DFT results

We ran rev-vdW-DF2 on hexagonal SnWTe4 (space group P-6m2) and found that its lattice constant a is 3.591 Å and its lattice constant c is 15.00 Å. When rhombohedral In2Al3As5 (space group R3m) is calculated with LDA, the lattice constant a is 4.101 Å and the lattice constant c is 50.30 Å. When a S_Br center in trigonal Cd2Cl3Br (space group P3m1) (1/4 substitution) is calculated with PBE+D3(BJ), the lattice constant a is 3.859 Å, the lattice constant c is 11.97 Å, the mean distance from the doped site to its 3 nearest neighbours is 2.603 Å and the change in volume per atom is -1.100 %. We ran PBEsol on trigonal SnSi5C6 (space group P3m1) and found that its lattice constant a is 3.157 Å and its lattice constant c is 15.58 Å. When monoclinic Hf2Nb2Mo2C5 (space group Cm) is calculated with PBEsol, the lattice constant a is 5.505 Å, the lattice constant b is 9.318 Å, the lattice constant c is 5.501 Å and the β of the conventional cell is 110.5 °. As measured, Al (Fm-3m) has a = 4.05 Å. We ran r2SCAN on Al (space group Fm-3m) and found that its lattice constant a is 3.994 Å. We ran PBE on a Cd_Ga center in rhombohedral ScGaN2 (space group R-3m) (1/7 substitution) and found that its lattice constant a is 3.176 Å, its lattice constant c is 15.02 Å, its mean distance from the doped site to its 6 nearest neighbours is 2.332 Å and its change in volume per atom is 2.677 %. In experiments on SnS2 (P63mc), a = 3.645 Å (4H). In experiments on SnS2 (hexagonal, P-3m1), the density is 4.5 g/cm³. We ran PBE+D3(BJ) on 4H-SnS2 (space group P63mc) and found that its lattice constant a is 3.666 Å, its lattice constant c is 11.64 Å, its density is 4.481 g/cm³, its mean distance to the nearest neighbour is 2.582 Å and its mean spacing of the layers is 5.820 Å.